Computed values

We ran r2SCAN on HSE06 geometries on Ge on Zr's site in monoclinic ZrO2 (space group P21/c) (charge +1, spin 1/2, about C1 symmetry, nucleus: O with 1 Ge at 1.88 Å and 2 Zr at 2.15 to 2.28 Å, 2.62 Å from the atom with the most spin) and found that its quadrupole coupling eQVzz/h of ¹⁷O is -5.02 MHz and its net spin on the atom (in its Voronoi cell) is 0.046 electrons. We ran HSE06 ΔSCF on r2SCAN geometries on a V_Ti center in rutile O2Ti (space group P42/mnm, No. 136) (charge -4, atom: Ti with 6 O at 1.81 to 2.10 Å, 2.8 Å from the defect) (remark: such values missed their lab check, which had only other elements) and found that its core-level Ti 2p binding-energy shift (relative to the perfect crystal) is -0.60 eV. We ran RPBE//rev-vdW-DF2 on the H-transfer step from adsorbed MoO(C2H5)Cl2 to the Mo(110) surface, MoO(C2H5)Cl2* → MoO(C2H4)Cl2* + H* (remark: this method puts whole depositions too far uphill) and found that its reaction energy (each species adsorbed separately) is -0.43 eV. When the aqueous conversion of [In(C2H7NO)2(H2O)2]³⁺ (octahedral, singlet, ligand bound by 2 alcohol OH and 2 amine N, protonated at coordinated alcohol O ×2) to [In(C2H7NO)(C2H8NO)(OH)(H2O)3]³⁺ (octahedral, singlet, ligand bound by 1 alcohol OH and 1 amine N, protonated at alcohol O, amine N and coordinated alcohol O) (balanced by liquid water; ligand, in any protonation state: ethanolamine) is calculated with ωB97M-V/SMD//B3LYP-D4 with 12 explicit outer waters and a learned potential's vibrations (remark: not checked against measurements; unsure by about 10 kJ/mol), the standard Gibbs energy change at 25 °C is 11.0 kJ/mol. We ran HSE06 on r2SCAN geometries on a Ga atom (bonded to 4 O at 1.80 to 1.91 Å) in a-InGaZnO (In:Ga:Zn = 2:1:1) (defect-free, quenched sample 3) (remark: such values missed their lab check; a learned potential made the glass) and found that its quadrupole coupling C_Q of ⁷¹Ga is 22.2 MHz. We ran r²SCAN on interstitial N at the coincidence interface of B20 CoSi(001) with Ta-terminated WC-type TaN(0001) (one solute atom per 1.54 nm², matched at 8:21 surface cells, rotated by 0°, TaN strained by -0.5% and -1.5%) (remark: not checked against measurements; an idealized interface, with no sites tried inside the TaN; the host has moments that may be an artifact; the interface was relaxed in a higher electronic state; the conductor would break within itself first) and found that its free-surface segregation energy from an interstitial site in bulk CoSi (negative if bound) (solute on the TaN fracture surface) is -5.71 eV. We ran r2SCAN ΔSCF on r2SCAN+rVV10 geometries on an F atom (in ClF; bonded to Cl) of reacted ClF3 (split into ClFO (with O from the slab, with no bond to the surface) and 2 × F (on Al)) on a-Al2O3 functionalized with OH at 7.2 groups/nm² (coverage 0.90 per nm²) (remark: its lab check passed, but had no case like this; one small patch, and a learned potential made the glass; the surface is metastable, as it has a lower form; other products may be lower; less sure, as electrons probably drifted into a level that the hole pulls down) and found that its core-level F 1s binding energy (from the vacuum level of the adsorbate-free surface, calibrated to one measured line) is 690.75 eV. We ran RPBE on rescaled r2SCAN geometries on a freestanding (110) thin film (t = 1.06 nm) of AlIr (space group Pm-3m, No. 221) (5 atomic layers, with 7.9 O atoms/nm² adsorbed in an ordered layer on the top face, 300 K, current along [001]) (remark: not checked against measurements) and found that its ballistic conductance per width is 10.1 G₀/nm, its ballistic conductance per cross-sectional area is 0.727 ×10¹⁵ S/m², its ratio to the bulk's ballistic conductance per area is 2.11, its ratio to the bulk's conductivity (at the same constant relaxation time) is 2.08 and its ratio to the clean film's ballistic conductance (along the same crystal direction) is 0.936.